[DFT (r2SCAN)] ReFe15Pt40 (P1): bulk modulus = 231 GPa
[DFT (r2SCAN)] CrCoB3 (Cmcm): bulk modulus = 259 GPa